Calculated properties

formula & space group & functional & energy of formation [eV per atom] \\
\hline
Fr5RbH6 & C2/m, monoclinic & r2SCAN+rVV10 & -0.2 \\